Computed values

| Formula | Space group | Case | Theory | Remark | Result |
|---|---|---|---|---|---|
| trigonal V$_{4}$Au$_{2}$CN | #164 | O incorporated on the C sublattice (O$_{\mathrm{C}}$), on 1 of 4 sublattice sites | PBEsol | - | substitution energy E$_{sub}$ -1.98 eV |
| D022 vanadium trialuminide | - | (100) slab, 5.6 Å thick layer | r²SCAN | doubtful | electron work function 4.48 eV |